First-principles data

C<sub>7</sub>H<sub>14</sub>BiNO<sub>2</sub>S<sub>2</sub> (space group P2<sub>1</sub>) / r2SCAN+rVV10 / stiffness coefficient c<sub>11</sub>: 23.4 GPa / stiffness coefficient c<sub>12</sub>: 8.3 GPa / stiffness coefficient c<sub>13</sub>: 10.4 GPa / stiffness coefficient c<sub>22</sub>: 25.6 GPa / stiffness coefficient c<sub>23</sub>: 7.8 GPa / stiffness coefficient c<sub>33</sub>: 22.7 GPa
BaGa<sub>2</sub>GeS<sub>6</sub> (space group P1) / r2SCAN / stiffness coefficient c<sub>11</sub>: 72.5 GPa / stiffness coefficient c<sub>12</sub>: 20.4 GPa / stiffness coefficient c<sub>13</sub>: 12.3 GPa / stiffness coefficient c<sub>22</sub>: 69.2 GPa / stiffness coefficient c<sub>23</sub>: 21.3 GPa / stiffness coefficient c<sub>33</sub>: 72.4 GPa
Mo<sub>2</sub>O<sub>4</sub>Zn (space group Fd-3m) / r2SCAN+U / stiffness coefficient c<sub>11</sub>: 234 GPa / stiffness coefficient c<sub>12</sub>: 137 GPa / stiffness coefficient c<sub>44</sub>: 38.2 GPa
PtAgBi (space group F-43m) / r2SCAN / stiffness coefficient c<sub>11</sub>: 121 GPa / stiffness coefficient c<sub>12</sub>: 92.6 GPa / stiffness coefficient c<sub>44</sub>: 13.9 GPa
CdMgSSe (space group R3m) / r2SCAN+rVV10 / stiffness coefficient c<sub>11</sub>: 84.1 GPa / stiffness coefficient c<sub>12</sub>: 43.9 GPa / stiffness coefficient c<sub>13</sub>: 38.9 GPa / stiffness coefficient c<sub>33</sub>: 91.4 GPa / stiffness coefficient c<sub>44</sub>: 14.4 GPa / stiffness coefficient c<sub>14</sub>: -7.6 GPa
MgScZr (space group I4mm) / r2SCAN / stiffness coefficient c<sub>11</sub>: 110 GPa / stiffness coefficient c<sub>12</sub>: 27.3 GPa / stiffness coefficient c<sub>13</sub>: 47.0 GPa / stiffness coefficient c<sub>33</sub>: 76.7 GPa / stiffness coefficient c<sub>44</sub>: 56.0 GPa / stiffness coefficient c<sub>66</sub>: 26.5 GPa
AlGeY (space group Cmcm) / r2SCAN / stiffness coefficient c<sub>44</sub>: 55.5 GPa / stiffness coefficient c<sub>55</sub>: 46.8 GPa / stiffness coefficient c<sub>66</sub>: 82.9 GPa
MnO<sub>8</sub>P<sub>2</sub>Sr (space group C2/m) / r2SCAN+U / stiffness coefficient c<sub>44</sub>: 61.2 GPa / stiffness coefficient c<sub>55</sub>: 49.6 GPa / stiffness coefficient c<sub>66</sub>: 63.0 GPa / stiffness coefficient c<sub>15</sub>: -20.0 GPa / stiffness coefficient c<sub>25</sub>: -20.6 GPa / stiffness coefficient c<sub>35</sub>: -14.8 GPa
C<sub>6</sub>H<sub>7</sub>Cl<sub>2</sub>N (space group P-1) / r2SCAN+rVV10 / stiffness coefficient c<sub>11</sub>: 24.4 GPa / stiffness coefficient c<sub>12</sub>: 8.8 GPa / stiffness coefficient c<sub>13</sub>: 8.9 GPa / stiffness coefficient c<sub>22</sub>: 28.4 GPa / stiffness coefficient c<sub>23</sub>: 21.3 GPa / stiffness coefficient c<sub>33</sub>: 38.2 GPa
FeHfSi<sub>2</sub>Zr (space group C2/m) / r2SCAN / stiffness coefficient c<sub>44</sub>: 115 GPa / stiffness coefficient c<sub>55</sub>: 102 GPa / stiffness coefficient c<sub>66</sub>: 118 GPa / stiffness coefficient c<sub>15</sub>: -11.0 GPa / stiffness coefficient c<sub>25</sub>: 8.5 GPa / stiffness coefficient c<sub>35</sub>: 7.6 GPa
AuCaGa<sub>6</sub> (space group P4/mmm) / r2SCAN / stiffness coefficient c<sub>11</sub>: 72.0 GPa / stiffness coefficient c<sub>12</sub>: 60.5 GPa / stiffness coefficient c<sub>13</sub>: 65.9 GPa / stiffness coefficient c<sub>33</sub>: 104 GPa / stiffness coefficient c<sub>44</sub>: 18.5 GPa / stiffness coefficient c<sub>66</sub>: 13.9 GPa
Al<sub>2</sub>FeMn (space group Pmmm) / r2SCAN / stiffness coefficient c<sub>11</sub>: 235 GPa / stiffness coefficient c<sub>12</sub>: 86.9 GPa / stiffness coefficient c<sub>13</sub>: 49.2 GPa / stiffness coefficient c<sub>22</sub>: 146 GPa / stiffness coefficient c<sub>23</sub>: 90.7 GPa / stiffness coefficient c<sub>33</sub>: 214 GPa
Ag<sub>2</sub>CdS<sub>2</sub>Se<sub>2</sub>Si (space group Fmm2) / r2SCAN / stiffness coefficient c<sub>44</sub>: 15.2 GPa / stiffness coefficient c<sub>55</sub>: 21.4 GPa / stiffness coefficient c<sub>66</sub>: 10.1 GPa
VO(SeO<sub>3</sub>)·H<sub>2</sub>O (space group P-1) / r2SCAN+U+rVV10 / stiffness coefficient c<sub>45</sub>: 14.3 GPa / stiffness coefficient c<sub>46</sub>: -0.6 GPa / stiffness coefficient c<sub>56</sub>: -3.9 GPa
Sm3SbO3 (space group C2/m, #12) / r2SCAN / stiffness coefficient c<sub>11</sub>: 153 GPa / stiffness coefficient c<sub>12</sub>: 76.9 GPa / stiffness coefficient c<sub>13</sub>: 62.6 GPa / stiffness coefficient c<sub>22</sub>: 189 GPa / stiffness coefficient c<sub>23</sub>: 75.3 GPa / stiffness coefficient c<sub>33</sub>: 144 GPa
C14H11ClN2O (space group P-1) / r2SCAN+rVV10 / stiffness coefficient c<sub>24</sub>: 2.5 GPa / stiffness coefficient c<sub>25</sub>: -0.5 GPa / stiffness coefficient c<sub>26</sub>: 0.6 GPa / stiffness coefficient c<sub>34</sub>: -3.2 GPa / stiffness coefficient c<sub>35</sub>: -3.8 GPa / stiffness coefficient c<sub>36</sub>: 0.1 GPa
Ca<sub>3</sub>Hf<sub>2</sub>N<sub>6</sub>Zr (space group C2/m) / r2SCAN / stiffness coefficient c<sub>46</sub>: 3.1 GPa
C20H18Fe3N4O18 (space group P-1) / r2SCAN+rVV10 / stiffness coefficient c<sub>24</sub>: 2.0 GPa / stiffness coefficient c<sub>25</sub>: 3.4 GPa / stiffness coefficient c<sub>26</sub>: 2.7 GPa / stiffness coefficient c<sub>34</sub>: -3.6 GPa / stiffness coefficient c<sub>35</sub>: 5.4 GPa / stiffness coefficient c<sub>36</sub>: -1.1 GPa
FGd<sub>4</sub>Na<sub>5</sub>O<sub>16</sub>Si<sub>4</sub> (space group I-4) / r2SCAN / stiffness coefficient c<sub>11</sub>: 169 GPa / stiffness coefficient c<sub>12</sub>: 83.5 GPa / stiffness coefficient c<sub>13</sub>: 73.8 GPa / stiffness coefficient c<sub>33</sub>: 199 GPa / stiffness coefficient c<sub>44</sub>: 52.3 GPa / stiffness coefficient c<sub>66</sub>: 44.5 GPa
AgLa<sub>6</sub>Te<sub>5</sub> (space group C2/m) / r2SCAN+rVV10 / stiffness coefficient c<sub>46</sub>: 20.3 GPa
Al<sub>2</sub>AuCuO<sub>4</sub> (space group P-6m2) / r2SCAN / stiffness coefficient c<sub>11</sub>: 325 GPa / stiffness coefficient c<sub>12</sub>: 94.6 GPa / stiffness coefficient c<sub>13</sub>: 97.2 GPa / stiffness coefficient c<sub>33</sub>: 547 GPa / stiffness coefficient c<sub>44</sub>: 37.7 GPa
Ba3Zn2As4 (space group C2/m) / r2SCAN+rVV10 / stiffness coefficient c<sub>11</sub>: 94.9 GPa / stiffness coefficient c<sub>12</sub>: 27.2 GPa / stiffness coefficient c<sub>13</sub>: 21.0 GPa / stiffness coefficient c<sub>22</sub>: 77.4 GPa / stiffness coefficient c<sub>23</sub>: 37.1 GPa / stiffness coefficient c<sub>33</sub>: 81.5 GPa
IrMnSi (space group P-62m) / r2SCAN / stiffness coefficient c<sub>11</sub>: 351 GPa / stiffness coefficient c<sub>12</sub>: 150 GPa / stiffness coefficient c<sub>13</sub>: 141 GPa / stiffness coefficient c<sub>33</sub>: 262 GPa / stiffness coefficient c<sub>44</sub>: 102 GPa
pyrite-type S<sub>2</sub>Zn / r2SCAN / stiffness coefficient c<sub>11</sub>: 117 GPa / stiffness coefficient c<sub>12</sub>: 62.5 GPa / stiffness coefficient c<sub>44</sub>: 53.4 GPa